Computed values

reduced-density amorphous InGaZnO$_{4}$ (ρ = 5.53 g cm⁻³), Ga atom (bonded to 4 O; 3.80 Å from the defect) at an O vacancy (charge +2; the missing O was bonded to 1 In, 2 Ga and 1 Zn; nearest metals Ga at 2.1 Å, Ga at 2.2 Å, In at 2.5 Å, Zn at 2.8 Å and Ga at 3.7 Å)
functional: r2SCAN
remark: not checked against measurements; a learned potential made the glass; without the cell's charged background, about 0.2 eV higher per unit of positive charge; with the core hole its sign may differ
initial-state Ga 1s core-level binding energy shift relative to the Ga average in the defect-free film: -0.06 eV
initial-state chemical shift of the Ga 1s XPS binding energy from the same atom's defect-free value: 0.19 eV